Computed values

Q: What does r²SCAN+U give for Cu3Cd2O5 (space group Cmmm, no. 65)?
A: The total magnetic moment per atom is 0.00 μB/atom.

Q: What does r²SCAN+U give for Ga3VO6 (space group F222)?
A: The total magnetic moment per atom is 0.00 μB/atom.

Q: What does r²SCAN+rVV10 give for LaInSe3 (space group P2_1/m, no. 11)?
A: The total magnetic moment per atom is 0.00 μB/atom.

Task: estimate the r2SCAN result for HfTi2N4 (space group Cmcm, no. 63).
Answer: total magnetic moment per atom 0.00 μB/atom

Task: estimate the r2SCAN result for TiFeRh3ZnAl2 (space group Pmm2, no. 25).
Answer: total magnetic moment per atom 0.00 μB/atom

Q: What does r²SCAN+rVV10 give for AgPtSe2 (space group P2_1/m, no. 11)?
A: The total magnetic moment per atom is 0.00 μB/atom.

Q: What does r²SCAN+rVV10 give for Pt3Se2 (space group P21/m)?
A: The total magnetic moment per atom is 0.00 μB/atom.

Task: estimate the r²SCAN+rVV10 result for GeTeSe (space group Cc, no. 9).
Answer: total magnetic moment per atom 0.00 μB/atom

Task: estimate the HSEsol result for Cs2Au2Sn (space group Fdd2).
Answer: total magnetic moment per atom 0.00 μB/atom

Q: What does r2SCAN give for SrIrO4 (space group P2/c, no. 13)?
A: The total magnetic moment per atom is 0.00 μB/atom.

Task: estimate the r²SCAN+rVV10 result for Cu2Mo2O5 (space group Pmma, no. 51).
Answer: total magnetic moment per atom 0.00 μB/atom

Task: estimate the r2SCAN result for CoPd11Si4 (space group Pm, no. 6).
Answer: total magnetic moment per atom 0.00 μB/atom

Task: estimate the r²SCAN+rVV10 result for Co2PdTa4Se12 (space group C2/m, no. 12).
Answer: total magnetic moment per atom 0.00 μB/atom

Task: estimate the r2SCAN result for Ti7Mn8Sn5 (space group I-4m2, no. 119).
Answer: total magnetic moment per atom 0.79 μB/atom

Task: estimate the r2SCAN result for Pd3Ge2O5 (space group Cm, no. 8) (remark: the magnetic order is undecided).
Answer: total magnetic moment per atom 0.08 μB/atom

Task: estimate the r²SCAN+U result for ZrTiVO6 (space group P2/c, no. 13) (remark: the magnetic order is undecided).
Answer: total magnetic moment per atom 0.11 μB/atom

Q: What does r2SCAN give for HfWO4 (space group P2_1/c, no. 14)?
A: The total magnetic moment per atom is 0.00 μB/atom.

Q: What does r²SCAN+rVV10 give for Zn3Fe2Al4Te12 (space group P1, no. 1)?
A: The total magnetic moment per atom is 0.00 μB/atom.

Q: What does r2SCAN give for Ca3N2 (space group R-3m, no. 166)?
A: The total magnetic moment per atom is 0.00 μB/atom.

Q: What does r2SCAN give for MnPo (space group P4/nmm, no. 129)?
A: The total magnetic moment per atom is 0.00 μB/atom.

Q: What does r²SCAN+rVV10 give for NpPd2Sb (space group P6_3/mcm, no. 193) (remark: the magnetic order is undecided)?
A: The total magnetic moment per atom is 0.34 μB/atom.

Q: What does r2SCAN give for HoNiPb5 (space group P2_1/m, no. 11) (remark: 4f moments left out)?
A: The total magnetic moment per atom is 0.00 μB/atom.

Task: estimate the r2SCAN result for Sr2Y2O5 (space group Pnma, no. 62).
Answer: total magnetic moment per atom 0.00 μB/atom

Q: What does r2SCAN give for NbMn3Os (space group P2_1, no. 4)?
A: The total magnetic moment per atom is 0.01 μB/atom.